Simulation summary

Ge2AlTaO6 (space group R-3m)
functional: LDA
calculated bandgap: 2.2 eV

HgAlSBr (space group P3m1)
functional: PET-MAD-S 1.6+D3(BJ) (machine-learned potential)
mean atomic volume: 27 Å³ per atom

Hf2PtS6 (space group P-3m1), uniaxial strain ∥ [11-20]: +1%
functional: HSE06+D3
calculated E_g (direct): 2.218 eV
E_strain: 0.998 meV atom⁻¹
uniaxial tensile stress (negative in compression): 1.536 GPa

K4SeSO6 (space group P3m1), under biaxial strain of -1% in the (0001) plane
functional: HSE
calculated bandgap: 5.8 eV